rhodium dioxide (space group Pnma, No. 62) was studied in r2SCAN+rVV10, where its net magnetic moment μ equals 0.00 Bohr magnetons per atom.
CuNb29N50 (space group Amm2, No. 38) was studied in r²SCAN, where its net magnetic moment μ equals 0.00 Bohr magnetons per atom.
ScHfVSiO8 (space group I-4m2, No. 119) was studied in r²SCAN, where its net magnetic moment μ equals 0.00 Bohr magnetons per atom.
Within r²SCAN, MgZrNi4 (space group F-43m) is found to have a net magnetic moment μ of 0.00 Bohr magnetons per atom.
Within r²SCAN, Zr12TlInC6Te4 (space group P-6, No. 174) is found to have a net magnetic moment μ of 0.00 Bohr magnetons per atom.
Within r²SCAN, NaNbSiO5 (space group P21/c, No. 14) is found to have a net magnetic moment μ of 0.00 Bohr magnetons per atom.
Within HSEsol, Pb7NiAl16Se16S16 (space group P2, No. 3) is found to have a net magnetic moment μ of 0.00 Bohr magnetons per atom.
Ca6La6Ga18GeO6S35 (space group P1) was studied in HSE, where its net magnetic moment μ equals 0.00 Bohr magnetons per atom.
Within r2SCAN+rVV10, Hg11Te12 (space group Pmm2, No. 25) is found to have a net magnetic moment μ of 0.00 Bohr magnetons per atom.
PtCu2Be8Zn (space group R3m, No. 160) was studied in r²SCAN, where its net magnetic moment μ equals 0.00 Bohr magnetons per atom.
Within r²SCAN, ThAu2InAl (space group P4/nmm, No. 129) is found to have a net magnetic moment μ of 0.00 Bohr magnetons per atom.
Within r²SCAN, La23PdO24(O2)12 (space group Pm, No. 6) (remark: the magnetic order is undecided) is found to have a net magnetic moment μ of 0.01 Bohr magnetons per atom.
Within r2SCAN+rVV10, Ba5Pb3 (space group P63/mcm, No. 193) is found to have a net magnetic moment μ of 0.18 Bohr magnetons per atom.
TlLa2O2 (space group I4/mmm, No. 139) was studied in GGA-PBEsol, where its net magnetic moment μ equals 0.00 Bohr magnetons per atom.
Within r²SCAN, ordered W0.75Mo0.25C (space group Fmm2, No. 42) is found to have a net magnetic moment μ of 0.00 Bohr magnetons per atom.
Within r²SCAN, clinoferrosilite (ferrous metasilicate) is found to have a net magnetic moment μ of 0.00 Bohr magnetons per atom.
KW7N12 (space group P-31m, No. 162) was studied in BEEF-vdW, where its net magnetic moment μ equals 0.00 Bohr magnetons per atom.
Within r2SCAN+U, Mg11Ni24SnO36 (space group Cmmm, No. 65) is found to have a net magnetic moment μ of 0.00 Bohr magnetons per atom.
Within r²SCAN, Ti4SnC3 (space group P63/mmc, No. 194) is found to have a net magnetic moment μ of 0.00 Bohr magnetons per atom.
Within r2SCAN+rVV10, Ac2CoGe (space group R3m, No. 160) is found to have a net magnetic moment μ of 0.19 Bohr magnetons per atom.
Within HSE, Ba4Zr3TiO12 (space group P4/mmm) is found to have a net magnetic moment μ of 0.00 Bohr magnetons per atom.
Within r2SCAN+U, V4O9 (space group Pbcn, No. 60) (remark: the magnetic order is undecided) is found to have a net magnetic moment μ of 0.15 Bohr magnetons per atom.
KNb2Ni8Bi2 (space group I4/mmm, No. 139) was studied in r²SCAN, where its net magnetic moment μ equals 0.00 Bohr magnetons per atom.
Within r²SCAN, Ba2Sr2HfZr3O12 (space group Pm, No. 6) is found to have a net magnetic moment μ of 0.00 Bohr magnetons per atom.